Calculated properties

| Crystal | Symmetry | Functional | Remark | Resistivity at 300 K [μΩ cm] | lab value |
|---|---|---|---|---|---|
| Sc2SeTe | P63/mmc | DFT (r2SCAN) | - | 39.1 | - |
| BaPd2Au4 | I4/mmm | DFT (r2SCAN) | - | 20.8 | - |
| AgAl5 | C2/m | DFT (PBEsol) | - | 6.7 | - |
| rock-salt TaC | Fm-3m | DFT (r2SCAN) | doubtful | 19.9 | resistivity 30 μΩ cm (NaCl type) |